Calculated properties

Crystal	System	Method	Remark	H_rel (298 K, separated reactants as zero) [kJ mol⁻¹]
the reactant complex of the gas-phase protolysis Cu(acac)2 + H2O2 → Cu(acac)(OOH) + Hacac	doublet; Hacac: acetylacetone (enol), acac: acetylacetonate	r²SCAN-D4//ωB97X-D3(BJ)	not checked against measurements	-41.9